r2SCAN gives triclinic Na$_{6}$MgTi$_{3}$Si$_{2}$O$_{24}$P$_{4}$ (P1) a crystallographic density D$_{x}$ of 3.00 g/cm³, a ΔE vs. competing phases of 31 meV atom⁻¹ and a cohesive energy of 5.58 eV atom⁻¹.